Simulation summary

With r²SCAN, we obtain for the N(O)–N(O) complex in monoclinic ZrO₂ in P2₁/c, #14 (in its lowest form at each charge) (remark: the supercell may bias an open shell's anisotropy; not checked against measurements) a lowest principal value of the defect elastic dipole, q = +3, Fermi energy at the valence-band maximum (expansion positive) of 0.0 eV, a middle principal elastic dipole moment at charge +3, Fermi level at VBM (sign convention: positive expands the crystal) of 7.7 eV and a highest elastic dipole principal value for the defect with charge +3, Fermi level at the top of the valence band (expansion positive) of 8.3 eV.
With r2SCAN+rVV10, we obtain for the band of the antisymmetric Si-Cl stretch of Cl bonded to Si (mixed with the symmetric Si-N stretch of NH bonded to two Si; 2 modes per cell) at the reacting site after the step N-H* + SiCl4 → N-SiCl3* + HCl on β-Si3N4(0001) with 6.0 NH2 and 6.0 NH per nm² (1.5 nm² cell) (remark: such values missed their lab check in r2SCAN+rVV10; the product may have lower forms; less sure, as it couples to atoms that were held) a lowest harmonic frequency in the band of 566 cm^-1 and a highest harmonic normal-mode frequency within the band of 572 cm^-1.
With DD-PBE0 on HSE06 geometries, we obtain for Zn(Sn) in cassiterite (SnO₂) (charge -1, spin 1/2, about Cs symmetry, nucleus: O with 2 Sn at 2.13 to 2.16 Å and 1 Zn at 2.28 Å, with the most spin) an isotropic ¹⁷O HFCC of -50.4 MHz, an anisotropic part b of the ¹⁷O hyperfine interaction (A∥ = a_iso + 2b) of -133 MHz, a ¹⁷O quadrupole coupling constant of -14.0 MHz and a Voronoi atomic spin population ρ of 0.916 electrons.
Calculations on Re on In's site in zinc-blende InP in F-43m (charge 0, atom: P with 1 Re at 2.30 Å and 3 In at 2.61 Å, 2.3 Å from the defect) with PBEsol ΔSCF on r2SCAN geometries (remark: such values missed their lab check, which had only other elements; one k-point can split like atoms by about 0.3 eV) yield an E_B(P 2p) − E_B(P 2p, perfect crystal) of 0.18 eV.
With optB86b-vdW on r2SCAN geometries, we obtain for Coᵢ in Pd₂Si in P-62m, #189 (remark: not checked against measurements) a solution energy of Co relative to bulk Co of 1.16 eV.
With HSE06, we obtain for a Si dangling bond (backed by two Si and one Ge) with added NH2 near the interface of SiO2 on Si0.5Ge0.5(001) strained to Si (0.8 Å into the Si0.5Ge0.5 from interface 2) (remark: one site in one model; shallow levels aren't counted; a lower structure may be missing; its depth differs with its charge) a stable charge state for E_F from E_V to E_C in Si₀.₅Ge₀.₅ of 0.00 e.
With HSE06-D3(BJ)//r2SCAN+rVV10, we obtain for the reaction C2H2(g) → C2H2* (addition to dangling bonds; one C atom bonds to the bare site) at a bare C atom on 2×1-reconstructed diamond(001) surface, otherwise fully H-terminated (a neighbouring C bears H, 1.01 nm² cell) (remark: not checked against measurements) a ΔE_ads before reaction (negative if bound) of -0.25 eV and a reaction energy from separated reactants to product of -1.56 eV.
With transition-state theory on r2SCAN+rVV10, we obtain for the etch step (*Si)2(*SiH)Si(NH2) + HCl(g) → (*Si)2SiCl(NH2) + *SiH2 (HCl breaking the Si-Si dimer bond) on H-Si(100) surface (2×1, 1 H on each dimer atom) (1.18 nm² cell) (remark: this method missed its lab check on barriers; a higher saddle may lie on the way; a proton is already shared or passed in the adsorbed state) a log10(k/s⁻¹) for barrier crossing from the adsorbed state at 25 °C of -7.6, a log10(k/s⁻¹) for barrier crossing from the adsorbed state at 250 °C of 1.5 and a log10(k/s⁻¹) for barrier crossing from the adsorbed state at 600 °C of 6.4.
With r2SCAN ΔSCF on r2SCAN+rVV10 geometries, we obtain for a Mo atom (bonded to 2 O and 2 Cl, and to O of the surface) of intact adsorbed MoO2Cl2 on bare bixbyite In2O3(111) (coverage 0.56 per nm²) (remark: its lab check passed, but had no case like this; its calibration, in a metal, may not carry over; at best metastable, as a reacted form is lower; less sure, as electrons probably drifted into a level that the hole pulls down; functionals disagree widely; less sure for a transition metal in a compound) a BE(Mo 3d5/2) relative to E_vac of the surface prior to adsorption (single-line experimental calibration) of 237.61 eV.
Calculations on the band of the skeletal bend at Al bonded to two Cl and two O (mixed with the Al-Cl stretch of Cl bonded to Al and In; Zn-O stretch of O bonded to Al and two Zn; one mode per cell) at the reacting site before the step O-AlCl2* + H2O → O-AlCl(OH)* + HCl (earlier: AlCl3 monomer binds at O-H and loses Cl as HCl) on a-InGaZnO₄ with 6.9 surface OH sites per nm² (1.2 nm² cell) with r2SCAN+rVV10 (remark: such values missed their lab check in r2SCAN+rVV10; one small patch, and a learned potential made the glass; less sure, as it couples to atoms that were held) yield a band position (harmonic approximation) of 447 cm^-1 and a vibrational wavenumber in the harmonic approximation with hydrogen exchanged for deuterium of 444 cm^-1.
With r2SCAN on HSE06 geometries, we obtain for Cᵢ in β-Ga₂O₃ in C2/m, #12 (charge +1, spin 1/2, about C1 symmetry, nucleus: Ga with 6 O at 1.91 to 2.10 Å, 2.76 Å from the atom with the most spin) (remark: this charge is never the stable one; the isotropic part lacks core polarization; in a test radical the isotropic part was over 25% off the all-electron value) a ⁶⁹Ga isotropic hyperfine coupling of 104 MHz and a dipolar hyperfine coupling T(⁶⁹Ga) (A∥ = A_iso + 2T) of 2.35 MHz.
With r2SCAN on HSE06 geometries, we obtain for the Ca(Al)–B(Al) complex in w-AlN (charge +1, spin 1, about C1 symmetry, nucleus: Al with 4 N at 1.87 to 1.90 Å, 4.31 Å from the atom with the most spin) a quadrupole coupling constant C_Q(²⁷Al) of 5.96 MHz and a Voronoi atomic spin population ρ of -0.006 electrons.